Computed values

r²SCAN+rVV10 run on anti-Th3P4-type Gd4Sb3(411) surface finished: surface energy = 1.1 J/m²